First-principles data

Within r2SCAN+rVV10 with HSE06 band edges, P-3m1 CaMg2Sb2(0001) on Pm-3m BaZrO3(110) is found to have a band offset VBM(CaMg2Sb2) − VBM(BaZrO3) of 3.65 eV and a band offset CBM(CaMg2Sb2) − CBM(BaZrO3) of 0.148 eV.
Pmn21 Ag3PS4(010) on I-42d CuGaSe2(101) was studied in r2SCAN+rVV10, where its ideal work of separation equals 0.354 J m-2, its shortest nearest-neighbour distance across the interface equals 2.16 Å and its interface dipole equals 0.0747 eV.
Within r2SCAN+rVV10 with HSE06 band edges, a HfO2 (010) [Pbca]/SiO2 (001) [P41212] junction, coincidence cell 2 is found to have a band offset VBM(HfO2) − VBM(SiO2) of 0.770 eV and a band offset CBM(HfO2) − CBM(SiO2) of -0.776 eV.
the 1L-Sb2Te3/Ti2CCl2 interface was studied in r2SCAN+rVV10, where its unrelaxed work of separation W_sep equals 0.230 J m-2, its sheet-to-surface distance equals 3.57 Å, its work function Φ of the contact equals 4.65 eV and its shift of the vacuum level caused by the 2D overlayer equals 0.0421 eV.
Within r2SCAN+rVV10 with HSE06 band edges, C2/m TaTe2(20-1) on R-3 La4Ti3O12(01-12) (remark: this method failed a lab check: a barrier's change between two metals on one substrate) is found to have an n-SBH of 3.39 eV and a p-SBH of 1.10 eV.
Within DFT (r2SCAN), a (01-12)-oriented Sc3Hf5N8 surface in R-3m is found to have a surface energy σ of 1.60 J m-2.
a RbTbS2 (10-14)/InP (110) junction was studied in r2SCAN+rVV10 with HSE06 band edges (remark: 4f levels left out), where its band offset VBM(RbTbS2) − VBM(InP) equals -0.945 eV and its band offset CBM(RbTbS2) − CBM(InP) equals 0.798 eV.
Within DFT (r2SCAN), a-SiO2/AcO_x/a-HfO2 (remark: a learned potential made the glass) is found to have a shift in threshold voltage of -0.705 V, an increase in total thickness (Δd) of 3.35 Å and a formation energy per cation from the crystalline oxide of -0.646 eV.
Within r2SCAN+rVV10 with HSE06 band edges, Pnma SrTa2O6(100) on Pnma NdRhO3(001) (remark: 4f levels left out) is found to have a band offset VBM(SrTa2O6) − VBM(NdRhO3) of -1.99 eV and a band offset CBM(SrTa2O6) − CBM(NdRhO3) of 0.553 eV.
Within r2SCAN+rVV10, a c-BN (110)/CdP2 (100) stack is found to have an ideal work of separation of 0.417 J m-2, a shortest nearest-neighbour distance across the interface of 2.31 Å and an interface dipole of 0.330 eV.
Fm-3m NdS(100) on I-42m Cu2WS4(001) was studied in r2SCAN+rVV10 with HSE06 band edges (remark: this method failed a lab check: a barrier's change between two metals on one substrate; 4f levels left out), where its n-SBH equals 0.339 eV and its p-SBH equals 1.96 eV.
a CoF2 (110)/Ag3PS4 (100) junction was studied in r2SCAN+rVV10 with HSE06 band edges, where its band offset VBM(CoF2) − VBM(Ag3PS4) equals -0.883 eV and its band offset CBM(CoF2) − CBM(Ag3PS4) equals 1.79 eV.
Within r2SCAN+rVV10, a NbIr (110)/Bi2S3 (100) stack (remark: this method failed a lab check: work of separation) is found to have an ideal work of separation of 2.66 J m-2.
P63/mmc V2AlC(0001) on R-3m Sb2Te2Se(0001) was studied in r2SCAN+rVV10, where its shortest nearest-neighbour distance across the interface equals 2.58 Å and its interface dipole equals 0.829 eV.
Within r2SCAN+rVV10 with HSE06 band edges, a Ba2SnO4 (001)/BaSnO3 (100) junction is found to have a band offset VBM(Ba2SnO4) − VBM(BaSnO3) of 0.0979 eV and a band offset CBM(Ba2SnO4) − CBM(BaSnO3) of 1.94 eV.
the Y2C (10-14)/rhombohedral Ga2O3 (01-12) interface was studied in r2SCAN+rVV10 with HSE06 band edges (remark: this method failed a lab check: a barrier's change between two metals on one substrate), where its n-SBH equals 0.409 eV and its p-SBH equals 4.23 eV.